## Rh4 Si1 Sn1 Zn2 (#123), neutral point defect V_Rh, 32-atom cell, from the pure elements
DFT (r2SCAN) results
formation energy: 1.35 eV

## Al1 Co3 Sc2, (10-10)-oriented slab, about 9 Å thick (on the ordered crystal's own axes)
GAM results
total magnetic moment per atom: 0.38 Bohr magnetons per atom

## Cu2 Gd1 Ge2(100) slab (#139), 6.0 Å film
DFT (r2SCAN) results
total magnetic moment per atom: 1.52 Bohr magnetons per atom

## Sc5Ag4Al (P4/mmm), (110) surface, 9.6 Å film
DFT (PBEsol) results
specific surface energy: 1.34 J m⁻²

## As2 Cu1 Y2 (#194), point defect La_Y, 1 in 12
DFT (r2SCAN) results
lattice parameter a: 4.115 Å
c lattice constant: 14.51 Å
mean dopant–neighbour distance over the 9 closest atoms: 3.094 Å
ΔV_atom/V_atom: 1.417 %

## Cl1 In1 K6 Te4 (#186), point defect Sb_Te (4-fold site), 1 in 8
r2SCAN+D3(BJ)-ATM results
calculated largest gap near EF: 1.856 eV
calculated energy of the lowest unoccupied state relative to the highest occupied state: 0.000 eV

## Pb7 Se3 Te4 (#1), neutral point defect V_Te (site 3 of 4), 42-atom cell, from the pure elements
hybrid DFT (HSE06) results
formation energy: 2.23 eV

## Cd1 Mg1 S2 (#8)
TASK results
remark: doubtful: the differences between the cells may be largely numerical noise or rounding
conduction-band effective mass: 0.31 m_0